Simulation summary

Formula  Space group  Case  Theory  Remark  Top optical phonon [cm⁻¹]
1T-hafnium(IV) selenide  P-3m1, trigonal  shear strain of +2.4% between the [11-20] and [0001] directions  rev-vdW-DF2  without LO-TO splitting  210